Simulation summary

HfZrN2Cl2, sheet
functional: LDA
ionisation energy: 6.77 eV

orthorhombic ordered In$_{0.5}$Sc$_{0.5}$N in Pna2$_1$
functional: PBEsol
cell length a: 6.115 angstrom
lattice constant b: 7.048 angstrom
c-axis length: 5.481 angstrom
density: 5.280 g/cm³
⟨d$_{NN}$⟩: 2.105 angstrom
shortest In–neighbor distance in the first coordination shell: 2.158 angstrom

rhombohedral Ba$_2$C in R$\bar{3}$m
functional: rSCAN
average electron speed at the Fermi level: 1.593 10⁵ m/s

K2InBiI6 in Fm-3m
functional: PBEsol
V/N: 46.9 A^3/atom

orthorhombic ordered Ga$_{0.75}$Al$_{0.25}$As in Pmm2, (100) in-plane biaxial strain of -1%
functional: PBE
V/N: 23.5 A^3/atom

rhombohedral ScIn$_3$O$_6$ in R3
functional: PBEsol
electron effective mass m*: 0.27 m_0

cubic LiBiHfTiO$_6$ in F$\bar{4}$3m, at a pressure of 6 GPa
functional: HSEsol
calculated VBM–CBM gap: 2.48 eV

trigonal Sr$_3$Zr$_2$HfO$_9$ in P$\bar{3}$m1
functional: HSE06@PBE
calculated min. direct gap: 5.518 eV